Calculated properties

r2SCAN run on O-site F dopant in a-InGaZnO4 (3 K/ps quench), charge +1, as a fluoride ion, with F bonded to Ga at 1.89 Å, Zn at 2.00 Å (remark: a learned potential made the glass) finished: highest harmonic wavenumber of the defect's atoms, with the host held = 452 cm-1, Bader charge of that F = -0.79 e
r²SCAN+rVV10//rev-vdW-DF2 run on the reaction CH3C(C)O* → CH3CO* + C* on Ni(111) (remark: not checked against measurements) finished: reaction energy (each species adsorbed separately) = 0.60 eV
transition-state theory on optB88-vdW//r²SCAN+rVV10 run on Ru(0001), with a quarter layer of O in hcp hollows (2×2), tricarbonyl(2,3-dimethylbutadiene)ruthenium adsorbed, 1.01 nm² cell (remark: not checked against measurements) finished: Arrhenius activation energy of molecular desorption (250 °C) = 2.79 eV, log10 of the rate constant of molecular desorption in s⁻¹ (150 °C) = -11.5, log10 of the rate constant of molecular desorption in s⁻¹ (250 °C) = -5.1, log10 of the rate constant of molecular desorption in s⁻¹ (350 °C) = -0.8, log10 of the rate constant of molecular desorption in s⁻¹ (450 °C) = 2.3
HSE06-D3(BJ)//r²SCAN+rVV10 with a ωB97M-V cluster correction run on Si(100)(2×1)-Cl, one Cl atop each dimer atom, etch step (*Ge)SiCl3 + *Ge-Cl → *Ge-*Ge + SiCl4(g) (SiCl4 leaving, with a neighbour's Cl; once the site has reacted with 2 Cl2; Ge in place of three of the site's Si neighbours), 1.18 nm² cell (remark: r2SCAN+rVV10 missed its lab check on barriers; includes the strain of a crowded layer) finished: activation barrier = 0.50 eV